Computed values

transition-state theory on HSE06-D3(BJ)//r²SCAN+rVV10 run on β-Ga2O3(010) with 5.8 terminal (μ1) OH and 5.8 bridging OH per nm², reaction O-H* + Sn(NMe2)4 → O-Sn(NMe2)3* + HNMe2 (first ligand exchange), 1.37 nm² cell (remark: r2SCAN+rVV10 missed its lab check on barriers; a lower path may exist) finished: log10 of the rate constant (s⁻¹) for reaction from the adsorbed state at 100 °C = 9.1, log10 of the rate constant (s⁻¹) for reaction from the adsorbed state at 200 °C = 9.8, log10 of the rate constant (s⁻¹) for reaction from the adsorbed state at 300 °C = 10.3, log10 of the rate constant (s⁻¹) for reaction from the adsorbed state at 400 °C = 10.7
HSE06 run on quartz (SiO2) in P3_221, No. 154, fluorine–vacancy complex (F_O–Va_O), net spin 0 μB at charge +3 and 1 μB at charge +2, in a metastable form at charge +3 (remark: one charge is never the lowest (negative U); the pair isn't bound at some charges; an unsure charge correction; such values missed their lab check) finished: Franck–Condon shift dFC in charge state +3, from the geometry of charge state +2 = 2.38 eV, Franck–Condon shift dFC in charge state +2, from the geometry of charge state +3 = 3.23 eV
r²SCAN with a full core hole run on amorphous In-Zn oxide (In:Zn = 1:5), O atom (of a hydroxyl; neighbours Zn at 2.01 Å (which has 4 O), Zn at 2.10 Å (4 O), In at 2.15 Å (5 O); H at 0.997 Å; 1.0 Å from the defect) at interstitial H (charge +1; as a hydroxyl; nearest metals Zn at 2.4 Å, Zn at 2.4 Å, Zn at 2.5 Å, Zn at 2.6 Å and Zn at 2.7 Å) (remark: such values missed their lab check; a learned potential made the glass; includes a lasting rearrangement of the glass) finished: change in oxygen K-edge X-ray absorption onset energy from that of the same atom without the defect = 1.96 eV, E_centroid(with defect) − E_centroid(without defect) for the same atom's O K-edge absorption = 1.35 eV
r2SCAN run on amorphous indium gallium zinc oxide with an atomic ratio of In:Ga:Zn = 3:2:1, Ga atom (neighbours O at 1.82, 1.83, 1.90 and 1.97 Å; nearest metal Ga at 2.82 Å; 1.86 Å from the defect) at an O vacancy (charge +2; the missing O was bonded to 1 In and 2 Ga; nearest metals Ga at 1.9 Å, Ga at 2.1 Å, In at 2.1 Å, In at 3.3 Å and Ga at 3.5 Å) (remark: not checked against measurements; a learned potential made the glass; includes a lasting rearrangement of the glass; without the cell's charged background, about 0.2 eV higher per unit of positive charge; with the core hole its sign may differ) finished: initial-state ΔBE(Ga 1s) vs. the Ga mean in the defect-free film = 0.81 eV, initial-state Ga 1s core-level binding energy shift relative to the same atom in the defect-free structure = 0.69 eV
RPBE on r²SCAN geometries run on an extra Bi atom in amorphous Ta2N, relaxed from the largest voids, mean over sites (remark: not checked against measurements; a learned potential made the glass; an estimate, as the glass settled further at some sites) finished: insertion energy relative to bulk Bi = 1.39 eV
HSE06 (relaxed in HSE06) run on interstitial H in amorphous In-Y oxide (In:Y = 5:1) (remark: a learned potential made the glass; not checked against measurements; only 4 of 12 sites gave a value; a larger cell would probably lower r2SCAN's barrier at some sites) finished: standard deviation over sites of the lowest single-hop barrier, charge -1, from H on metal to a hydroxyl = 0.45 eV
LDA on r²SCAN+rVV10 geometries run on free-standing (110)-cut membrane of rutile-structured TiO2 (P42/mnm) comprising 6 cationic layers, 2×1 cell, bare, doped with 2 La for Ti and 1 O vacancy per 38 Å² cell, dopants in the outermost cation layer (remark: the same calculation in r2SCAN+rVV10 missed its lab check) finished: energy of segregation from the slab's innermost layers (negative when energetically favourable) = -0.440 eV per La
PBE0-D3(BJ)//ωB97X-D3(BJ) run on intermediate of the gas-phase ligand exchange Ir(acac)(cod) + BCl3 → Ir(cod)Cl + BCl2OC(CH3)(CHC(CH3)(O)), singlet, with both the old and the new bonds; acac: acetylacetonate, cod: 1,5-cyclooctadiene (remark: not checked against measurements) finished: ΔH(298 K) relative to separated reactants = -44.1 kJ mol⁻¹
r2SCAN run on InGaZnO4 in the amorphous state, O atom (bonded to 1 In, 2 Ga and 1 Zn; 2.47 Å from the defect) at an O vacancy with one H 2.6 Å away (charge -1; as H on metal; the missing O was bonded to 1 In, 1 Ga and 1 Zn; the metals nearest to the vacant site are In at 1.5 Å, Ga at 1.6 Å, Ga at 2.6 Å, Ga at 3.5 Å and Ga at 3.6 Å) (remark: not checked against measurements; a learned potential made the glass; the structure isn't a minimum in HSE06; metals trap two of the electrons, and in HSE06 such forms are almost never as stable as charge +1; without the cell's charged background, about 0.2 eV higher per unit of positive charge; with the core hole its sign may differ) finished: initial-state ΔBE(O 1s) vs. the O mean in the defect-free film = -0.17 eV, initial-state O 1s core-level binding energy shift relative to the same atom in the defect-free structure = 0.04 eV
r²SCAN+rVV10//rev-vdW-DF2 run on reaction Rh(cod)(Cp)* → Rh(Cp)* + cod* on Rh(111) precovered with 7.6 CO per nm², 1.57 nm² cell, cod: 1,5-cyclooctadiene (remark: the same calculation in rev-vdW-DF2 missed its lab check on clean surfaces' barriers; the barrier may be too high, as the path starts above the reactants' lowest state; DFT didn't follow the whole path; the slab's lower magnetic state isn't used; the clean surface's value is doubtful) finished: ΔΔE_TS (covered − clean, each vs. gas phase) = -0.54 eV
HSE06 run on monoclinic HfO2 in P21/c, C on O's site next to Ta on Hf's site, in its lowest form at each charge (remark: the supercell may bias an open shell's anisotropy; not checked against measurements) finished: linear strain dependence of the formation energy under in-plane biaxial tension on (001), defect charge +2, Fermi level pinned at the valence band edge = 21 meV/%, linear coefficient of E_f(ε) for uniaxial stress in the [100] direction, ε > 0 in tension, charge state +2, εF at the VBM = 43 meV/%
HSE06 run on zinc-blende GaP in F-43m, No. 216, oxygen–vacancy complex (O_P–Va_Ga), charge 0, spin 1, about C3v symmetry, nucleus: Ga with 4 P at 2.36 to 2.39 Å, 2.36 Å from the atom with the most spin, mean of 6 alike (remark: the isotropic part lacks core polarization) finished: smallest-magnitude principal value of the ⁶⁹Ga hyperfine tensor = -2.41 MHz, intermediate-magnitude principal value of the ⁶⁹Ga hyperfine tensor = -11.8 MHz, largest-magnitude principal value of the ⁶⁹Ga hyperfine tensor = -13.2 MHz
HISS run on 4H-SiC in P6_3mc, No. 186, scandium–hydrogen complex (Sc_Si–H_i), on the quasi-cubic site of Si, net spin 1 μB at charge -1 and 0 μB at charge -2, in a metastable form at charge -1 (remark: one charge is never the lowest (negative U); such values missed their lab check) finished: free-to-bound emission linewidth at 0 K (electron capture in charge state -1) = 0.70 eV, emission linewidth at 0 K for hole capture by the -2 charge state = 0.33 eV
PBE0-D3(BJ)/SMD//B3LYP-D4 run on F⁻-induced Si-O bond rupture with NH4⁺ present in the Si(OSiH3)(OH)F-OSiH3 cluster model of SiO2 in aqueous media, 3 further explicit waters, etchant at 1 mol/L, its parts already together, associative path (remark: this method missed its lab check; in ωB97M-V/SMD it lies below a neighboring minimum, so is no barrier from that side) finished: first transition-state free energy referenced to the reactants at infinite separation (silicon–fluorine bond formation, 25 °C) = 25.5 kJ mol⁻¹, Gibbs free energy change from the isolated reactants to the second transition state (involving 2 H transfers) at 25 °C = 55.7 kJ mol⁻¹
transition-state theory with Eckart tunneling on PW6B95-D3(BJ)//ωB97X-D3(BJ) run on metathesis reaction Rh(C2H5)2Cl + Zn(C2H5)2 → Rh(C2H5)3 + Zn(C2H5)Cl in the gas phase (remark: not checked against measurements; overstated, as the saddle lies below the reactants) finished: base-10 logarithm of the limiting high-pressure rate constant k∞ in cm³ molecule⁻¹ s⁻¹ at 100 °C = -9.7, base-10 logarithm of the limiting high-pressure rate constant k∞ in cm³ molecule⁻¹ s⁻¹ at 200 °C = -10.6, base-10 logarithm of the limiting high-pressure rate constant k∞ in cm³ molecule⁻¹ s⁻¹ at 300 °C = -11.6, base-10 logarithm of the limiting high-pressure rate constant k∞ in cm³ molecule⁻¹ s⁻¹ at 400 °C = -12.4
r2SCAN run on amorphous InGaO_x (In/Ga = 1/5), O atom (bonded to 1 In and 2 Ga at 1.83 to 2.13 Å), defect-free, quenched sample 7 (remark: such values missed their lab check; a learned potential made the glass; the sign means little, as η is near 1) finished: nuclear quadrupole coupling constant C_Q of ¹⁷O = -3.99 MHz, asymmetry parameter of the nuclear quadrupole interaction = 0.91
HSE06 ΔSCF on r²SCAN+rVV10 geometries run on pristine (101) facet of anatase TiO2, Cl atom (in ClH2Si; bonded to Si, and to Ti of the surface) of reacted SiH2Cl2 (split into ClH2Si (on O and Ti) and Cl (on Ti)), coverage 0.86 per nm² (remark: not checked against measurements; other products may be lower) finished: Cl 2p3/2 XPS chemical shift referenced to the Cl atom bonded to Si in the free SiH2Cl2 molecule = -1.39 eV
PBEsol on r²SCAN geometries run on an extra Ag atom in porous organosilicate glass (SiCOH) with two methyl groups to three Si, charge -1, Fermi level at mid-gap, mean over cells' lowest sites (remark: not checked against measurements; the glass is a bond-switching model) finished: insertion energy relative to bulk Ag = 3.99 eV, dissolution energy with respect to a free Ag atom = 0.90 eV
TASK run on interstitial hydrogen near the interface between Si2N2O and Si(001), 4.5 Å into the amorphous Si2N2O from interface 2, bonded to 1 N at charge +1, bonded to 1 N at charge -1 (remark: one site in one model; one charge is only metastable; its depth differs with its charge; the same calculation in HSE06 missed its lab check) finished: Fermi energy relative to the Si VBM at which charge states +1 and 0 are equally stable = 3.93 eV
harmonic transition-state theory on optB88-vdW//rev-vdW-DF2 run on reaction Mo(CH2CHCH2)(Cp)* → Mo(CH2CHCH2)* + (Cp)* on Mo(111) (remark: the same calculation in rev-vdW-DF2 missed its lab check on barriers; an adsorbate's ring lies on the surface, and has nearly left its metal; DFT didn't follow the whole path) finished: log10 k_fwd (s⁻¹) at 200 °C = 2.8, log10 k_fwd (s⁻¹) at 300 °C = 4.6, log10 k_fwd (s⁻¹) at 400 °C = 5.8
ωB97M-V/C-PCM//B3LYP-D4 run on Si–Ge bond cleavage in Si(GeH3)2(OH)-GeH3 (SiGe cluster model) by HF2⁻ and NH4⁺ in aqueous solution, 3 further explicit waters, etchant at 1 mol/L, its parts already together, associative path (remark: this method missed its lab check; ωB97M-V's barriers for Ge and SiGe are far above those from measured etch rates) finished: free energy of activation ΔG_act (25 °C, max. rise from reactants or any prior minimum) = 65.2 kJ mol⁻¹, log10 of the per-bond transition state theory rate in s⁻¹ at 25 °C with 1 M preformed etchant complex = 1.4
r²SCAN on r²SCAN+rVV10 geometries run on clean (110) surface of GaAs, N atom (bonded to 2 C and Ta, and to Ga of the surface) of intact adsorbed Ta(NMe2)5, coverage 0.74 per nm² finished: initial-state Bader charge of N (no core hole) = -1.27 e, Bader charge of N with the core hole (hole charge included) = -1.20 e, adsorbate's uptake of Bader electrons in response to core ionisation (overstates the charge transfer) = 0.29
DD-RSH-CAM run on zircon-type ZrSiO4, silicon-site gallium (remark: a further charge may be stable; this method missed its lab check) finished: lowest thermodynamically stable charge state = -1 e
HSE06 run on tungstenite (WS2) in P6_3/mmc, No. 194, hydrogen at an interstitial site, net spin 1 μB at charge 0 and 0 μB at charge -1 (remark: such values missed their lab check) finished: free-to-bound emission linewidth at 0 K (electron capture in charge state 0) = 0.13 eV, emission linewidth at 0 K for hole capture by the -1 charge state = 0.11 eV
ωB97X-D3(BJ) run on the reactant complex of the gas-phase abstraction Nb(CH3)3Cl2 + CH3 → Nb(CH2)(CH3)2Cl2 + CH4, doublet finished: C–H distance (bond broken in the reaction) = 1.10 Å, C-H Mayer bond order (bond broken by the reaction) = 0.92, C-H internuclear distance for the bond formed in going from reactants to products = 2.84 Å, MBO of the C–H bond that forms in the reaction = 0.00
HSE06 run on alpha-Ge, aluminum–indium complex (Al_Ge–In_Ge), net spin 1 μB at charge -1 and 0 μB at charge -2 (remark: the pair isn't bound at some charges; such barriers missed their lab check, and real ones can be far lower) finished: classical barrier for electron capture at charge state -1 (configuration-coordinate diagram) = 0.05 eV, activation barrier for capture of an electron at charge -1, Marcus model = 0.07 eV, Marcus barrier height for hole trapping at the defect with charge -2 = 0.14 eV
RPBE//rev-vdW-DF2 run on reaction Ni(EtCp)2* → Ni(EtCp)* + (EtCp)* on Ni/Si-terminated NiSi(111) precovered with 1.3 (EtCp) per nm², 1.54 nm² cell (remark: any barrier to entering the layer is left out; DFT didn't follow the whole path) finished: ETS − E(gas-phase reactant) = 1.31 eV
PBEsol run on Co in Fm-3m, No. 225, in tension along [110], other stresses relaxed (remark: this method missed its lab check; in PBEsol an instability sets in before the peak) finished: ideal strength in tension (first peak of the true stress vs. strain curve) = 13.9 GPa, σ_ideal/E = 0.042
DD-PBE0 run on chlorine interstitial defect in a-In-Ga-O, In/Ga = 2/1, at a site where it rests at charge -1 as a chloride ion, with Cl bonded to Ga at 2.28 Å, In at 2.78 Å, In at 2.86 Å, Fermi level at the conduction band minimum, against ½Cl2 (remark: a learned potential made the glass; not checked against measurements; one site in one model) finished: formation energy in charge state -1 = -0.57 eV
rev-vdW-DF2//r²SCAN+rVV10 run on CaF2(111), reaction Ca* + 2 F* + 2 Zn(C2H5)2(g) → Ca vacancy + Ca(C2H5)2(g) + 2 ZnF(C2H5)(g) at a top Ca atom (originally bonded to 7 F), 1.52 nm² cell (remark: r2SCAN+rVV10 missed its lab check on which materials etch) finished: ΔE_overall per atom removed = 9.09 eV
RPBE//rev-vdW-DF2 run on Co(cyclo[C(CHCH3)CHCHCHCH])(EtCp) adsorbed on Co/Si-terminated CoSi2(110) (remark: the same calculation in rev-vdW-DF2 missed its lab check) finished: E_form (ref. Co(s), CH4(g), H2(g)) = 17.69 eV
r²SCAN + transition-state theory with a kT/h prefactor run on near-interfacial In DB backed by one O and two P in the Al2O3/InP(001) heterostructure (In-terminated substrate), 0.4 Å into the InP from interface 2, the lower cation-terminated (001) face of InP against Al2O3, total charge +1, reaction: In-H → bare In + H in a nearby bond (remark: one path at one site in one model; the bonds that change differ from those named; the products have a lower arrangement; not checked against measurements) finished: log10 kr (s⁻¹, ZPE-corrected, T = 125 °C) = 8.0, log10 kr (s⁻¹, ZPE-corrected, T = 400 °C) = 10.2